Calculated properties

| crystal | space group | case | theory | result |
|---|---|---|---|---|
| hexagonal YNi₃Cu₂ | P6/mmm, no. 191 | (0001) in-plane biaxial strain of +1.5%, no out-of-plane cell relaxation | WC | density of states within about 0.2 eV of the Fermi level 0.715 states/eV per atom; energy relative to the unstrained cell 5.387 meV/atom; mean in-plane stress, positive in tension 4.910 GPa |
| monoclinic K₂GaYO₄ | P2/m, no. 10 | - | DFT-PBEsol | formation energy -2.21 eV per atom |
| rhombohedral Mn (manganese) | R3̄m, no. 166 | - | DFT (LDA) | density of states within about 0.2 eV of the Fermi level 1.344 states/eV per atom; mean Fermi velocity 3.062 10⁵ m/s |
| trigonal Ga₇AlSe₈ | P3m1, no. 156 | - | DFT (LDA) | theoretical band gap 0.84 eV |